{"compound": "Si(111) with an on-top H monolayer (one per top Si) in which Cl replaces H at an areal density of 7.8 nm⁻²", "system": "recoil ejection of SiCl from the surface, kick along the outward normal to the group SiCl as a whole, which has 3 Si-Si bonds to the surface and whose Si lies 2.06 Å below the highest atom, 1.15 nm² cell at 0 K", "method": "r2SCAN molecular dynamics", "remark": "this method missed its lab check on differences between elements' cohesive energies; the threshold for a recoil of one of its atoms alone could be quite different", "threshold recoil energy [eV]": 8.32, "ratio of the threshold recoil energy to the frozen-atom removal energy": 1.35}
{"compound": "clean Cu(111) surface after addition of 18.2 H/nm²", "system": "recoil ejection of H from the surface, kick along the outward normal to the H atom, which has 3 H-Cu bonds to the surface and is outermost, 0.66 nm² cell at 0 K", "method": "r2SCAN molecular dynamics", "remark": "this method missed its lab check on differences between elements' cohesive energies", "threshold recoil energy [eV]": 2.42, "ratio of the threshold recoil energy to the frozen-atom removal energy": 1.01}